[r2SCAN on r2SCAN+rVV10 geometries] Si0.5Ge0.5(100), with OH on each dimer's Si and H on its Ge, on alternate sides of the row, surface Ge atom (bonded to H, Si and Ge, and to Mo of the adsorbate; 1.4 Å below the adsorbate-free surface's top heavy atom) beside reacted MoF6 (split into F5Mo (on Ge) and F (on Si)), coverage 0.82 per nm² (remark: one random arrangement of the alloy; other products may be lower): Bader charge on Ge in the ground state = 0.29 e
[HSE06 on r2SCAN geometries] amorphous Ga-Zn-O with Ga:Zn = 1:1, O atom (bonded to 2 Ga and 2 Zn; 3.00 Å from the defect) at an O vacancy with one H 2.2 Å away (charge -1; as H on metal; the missing O was bonded to 1 Ga and 3 Zn; the metals nearest to the vacant site are Ga at 1.5 Å, Zn at 1.7 Å, Zn at 1.8 Å, Zn at 2.0 Å and Ga at 3.3 Å) (remark: such values missed their lab check; a learned potential made the glass; metals trap two of the electrons): electric quadrupole coupling constant C_Q of the O-17 nucleus = -2.94 MHz
[DFT-r2SCAN] monoclinic HfO2 (P21/c), Si(Hf)-Va(O) complex, O site in a shell of 3 Hf, mean radius 2.08 Å, charge states 0 and -1 with net moments of 0 μB and 1 μB respectively (remark: one vibration describes it poorly; the host also self-traps holes; such values missed their lab check): photoluminescence linewidth at 0 K for recombination of a valence-band hole with the defect in charge state -1 = 0.38 eV
[DFT-r2SCAN] amorphous Ga-Zn-O with Ga:Zn = 2:1, O atom (bonded to 2 Ga and 1 Zn; 3.28 Å from the defect) at interstitial H (charge -1; as a hydroxyl; nearest metals Ga at 2.3 Å, Zn at 2.4 Å, Ga at 2.5 Å, Ga at 2.5 Å and Zn at 2.7 Å) (remark: not checked against measurements; a learned potential made the glass; metals trap two of the electrons; includes a lasting rearrangement of the glass; without the cell's charged background, about 0.2 eV higher per unit of positive charge; with the core hole its sign may differ): O 1s XPS binding energy shift (initial-state approximation) referenced to the mean of all O sites in the defect-free film = 0.01 eV, change in the atom's initial-state O 1s binding energy on introducing the defect = 0.30 eV
[DFT-r2SCAN] quartz (O2Si) (P3221), F(O)-Hf(Si) complex, most favourable atomic arrangement for each defect charge (remark: not checked against measurements): V_rel (q = -1, E_F = VBM) = 30.1 Å³, ΔV_rel (q = -1, E_F = E_C) = 15.1 Å³, formation energy shift per percent of tensile biaxial (001) strain, q = -1, at E_F = E_V = -138 meV/%, strain derivative of the defect formation energy for uniaxial stress along [100] (tensile strain positive), charge state -1, E_F at the VBM, minimum over defect orientations = -110 meV/%, max ∂E_form/∂ε for [100] uniaxial stress, tension positive, maximum taken over orientations, charge state q = -1, ε_F = VBM = -1 meV/%
[LAK on r2SCAN geometries] Si3Ge (P-4m2) with In on 0.521% of the Si sites (1.9×10²⁰ cm⁻³), ordered alloy, periodic array of neutral dopants, site beside 2 Si and 2 Ge, at the undoped r2SCAN lattice, site symmetry mm2, no spin-orbit coupling (remark: not checked against measurements; another form is close in energy, and other methods may prefer it; the mass is rough, as the band is strongly mixed): band velocity at E_F normalised to the undoped value after correction for band folding by the dopant array = 0.88
[r2SCAN+rVV10] Mn/MgO(100) (single adatom, bare surface) (remark: this method missed its lab check on metal adatoms): E_b of the adatom relative to the free atom (negative = bound) = -0.977 eV
[HSE06 on r2SCAN geometries] CSi (P63mc), recoiling C atom, 4H, one of the inequivalent sites, 4 bonds to Si, 192-atom cell, T = 0 K, recoil ~3° off [10-10], 59° off the vector to a bonded neighbor, impact parameter b = 0.7 Å for Si lying 3.5 Å ahead, E_PKA = 32.6 eV, single run (remark: not checked against measurements; run without spin, though a magnetic state lies lower): excess energy of the relaxed damaged cell over the undamaged cell = 11.72 eV
[r2SCAN on HSE06 geometries] wurtzite AlN, Zn(Al)-H(i) complex, charge -1, spin 1/2, about Cs symmetry, nucleus: Zn with 4 N at 2.01 to 2.04 Å, part of the defect, 2.37 Å from the atom with the most spin (remark: this charge is never the stable one): C_Q(⁶⁷Zn) = -3.35 MHz, ∫(ρ↑ − ρ↓) dV over the atom's Voronoi cell = 0.000 electrons
[harmonic transition-state theory on optB88-vdW//rev-vdW-DF2] decomposition of adsorbed HCHO to adsorbed HCO and adsorbed H on silicon-terminated HfSi(210) (indexed with b < c < a) (remark: the same calculation in rev-vdW-DF2 missed its lab check on barriers): decadic logarithm of the forward rate coefficient in s⁻¹ at 200 °C = 6.2, decadic logarithm of the forward rate coefficient in s⁻¹ at 300 °C = 7.5, decadic logarithm of the forward rate coefficient in s⁻¹ at 400 °C = 8.4, log10 of the backward rate constant in site⁻¹ s⁻¹ at 300 °C and unit coverages = 8.4, log10 of the fraction of gas-phase collisions with the surface that lead to reaction at 300 °C = 0.0
[r2SCAN ΔSCF] orthorhombic Hf0.5Zr0.5O2 capacitor with TiN(111) electrodes and an excess of 5.6 oxygen atoms per nm², O atom (bonded to 1 Hf at 2.07 Å and 3 Ti at 2.09 to 2.34 Å; 2.9 Å from the defect's centre; 1.3 Å outside the electrode's outer plane that the polarization points towards) at Cl on N's site (0.9 Å into the electrode from the electrode's outer plane that the polarization points towards) in a stack (remark: atoms' shifts narrowly missed their lab check; one small model of the interface; the oxide has a head-to-head domain wall; the shift's zero is unsure by a few tenths of an eV): O 1s binding-energy shift relative to the defect-free orthorhombic Hf0.5Zr0.5O2 mean line, 3–5.5 Å from the metal interface = -0.39 eV
[DFT-r2SCAN] antipolar orthorhombic (Pbca) HfO2 with N on 1.56% of the anion sites and F on 1.56% of the anion sites, Hf32O62NF supercell, cell shape and volume relaxed to zero stress (remark: not checked against measurements): calculated electronic band gap (counting any defect levels) = 4.36 eV
[r2SCAN+rVV10//rev-vdW-DF2] the reaction CH3CH(CH3)NCHCH3* → CH3CH(CH3)NCCH3* + H* on Ni/Si-terminated NiSi(010) (axes b < a < c) (remark: the same calculation in rev-vdW-DF2 missed its lab check): E_a from the adsorbed reactant = 0.76 eV, TS energy vs. gas-phase reactant = -1.81 eV
[rev-vdW-DF2] otherwise H-passivated (110) surface of Si, band of the Si-H stretch of SiH bonded to three Si (2 modes per cell) beside the reacting site before the step SiH2Cl2(g) → SiH2Cl* + Cl* (at two bonded surface atoms (bare Si and bare Ge)), lateral cell size 1.3 nm²: d_avg of the bonds involved in the stretching mode = 1.509 Å
[LAK on r2SCAN+rVV10 geometries] rhenium-doped 2H-MoTe2 (P63/mmc) at a doping level of 2.6×10²⁰ atoms/cm³ (2% Mo-site substitution), bulk, neutral dopants in a periodic supercell, pristine r2SCAN+rVV10 lattice constants, C2v site symmetry, SOC neglected (remark: not checked against measurements; another form is close in energy, and other methods may prefer it): doping-induced valence band edge shift (aligned at the host cores) = -0.011 eV, spectral weight P_Km(k) of the valence band edge state = 98 %, fraction of the valence band edge state on rhenium = 2.9 %, VBM exchange splitting ΔE_ex (minority − majority) = 0.018 eV, change in CBM energy due to doping, with the host atom cores as reference = -0.002 eV, conduction-band-edge spectral weight after doping = 95 %
[ωB97M-V/SMD//B3LYP-D4] HF2⁻ attack on a Ga(OH)2(H2O)-AsH2 cluster representing GaAs with Ga–As bond rupture in aqueous medium, 3 additional explicit water molecules, 1 M etchant, pathway in which the metal first binds the incoming group (remark: this method missed its lab check; includes the metal's uptake of water; the metal may hold too few waters): E_el(INT2) − E_el(separated reactants) with the bond intact and a new non-H2O ligand on the metal = -52.5 kJ/mol
[DFT-HSE06] zincblende GaP, point defect Pb(Ga) (remark: spin-orbit coupling matters here, and is left out; this method missed its lab check): (+/0) level relative to the valence band maximum = 1.68 eV, donor ionization energy (+/0) = 0.58 eV, acceptor ionization energy (0/-) = 1.96 eV, (0/-) level's depth below the conduction band minimum = 0.30 eV
[DFT-r2SCAN] 2H-MoS2, C(S)-F(S) complex, 2H polytype, at the measured lattice, charge 0, C3v symmetry, atom: the defect's C, with 3 Mo and 1 F as neighbours: single-atom spring constant k_max along the stiffest direction with all other atoms clamped = 16.6 eV/Å², intermediate principal value of the onsite force-constant tensor Φ_ii (all other atoms clamped) = 16.2 eV/Å², on-site IFC (softest axis, other atoms fixed) = 15.9 eV/Å²
[DFT (LDA)] Lu-substituted Pbca HfO2 (antipolar orthorhombic), Lu/(all cations) = 6.25%, compensating O vacancy site fraction = 1.56%, ε_xx = ε_yy = -2% referred to the polar phase's (001) plane, this phase's own lowest-energy orientation, one SQS realization, Hf30Lu2O63 (remark: not checked against measurements): calculated electronic band gap (counting any defect levels) = 3.41 eV
[r2SCAN ΔSCF] TaN(001)/a-Al2O3/TaN(001) MIM structure, O atom (bonded to 2 Al at 1.80 to 1.95 Å and 1 Ta at 2.12 Å; 1.9 Å into the amorphous Al2O3 from the electrode's outer plane) in a stack (remark: atoms' shifts narrowly missed their lab check; one small model of the interface; the stack has a lower, rebuilt form; the oxide's binding energies are probably too high): O 1s XPS peak position in binding energy (E_F = 0, calibrated to one measured peak) = 531.54 eV
[binary-encounter-Bethe (BEB) theory on G0W0 levels//ωB97X-D3(BJ)] gaseous Ir(hfac)(CO)2, name: dicarbonyl(hexafluoroacetylacetonato)iridium (remark: not checked against measurements): maximum total ionisation cross section by electron impact = 29.7 Å², incident electron energy at maximum ionization cross section = 98 eV
[r2SCAN on HSE06 geometries] B4 OZn, Ag(Zn)-F(O) complex, charge +1, spin 1/2, about Cs symmetry, nucleus: O with 4 Zn at 1.94 to 2.04 Å, 3.04 Å from the atom with the most spin: ¹⁷O C_Q = -0.40 MHz, ∫(ρ↑ − ρ↓) dV over the atom's Voronoi cell = 0.015 electrons
[PBEsol ΔSCF on r2SCAN+rVV10 geometries] hydroxylated β-Ga2O3(010) at a terminal OH coverage of 5.8 nm⁻² and a bridging OH coverage of 5.8 nm⁻², C atom (in C2F3O2; bonded to 3 F and C) of the adsorbed product of the step OH* + CF3COOH → O2CCF3* + H2O, surface coverage 0.73 nm⁻² (remark: its lab check passed, but had no case like this; the product may have lower forms): E_B(C 1s) (adsorbate-free surface E_vac = 0, calibrated to one experimental line) = 297.46 eV
[r2SCAN+rVV10 on rescaled r2SCAN geometries] Ti2N (P42/mnm), B migration by the interstitial mechanism (remark: not checked against measurements): activation energy for migration along [001] neglecting zero-point energy = 0.53 eV, ZPE-corrected migration barrier in the [001] direction (ZPE from r2SCAN) = 0.50 eV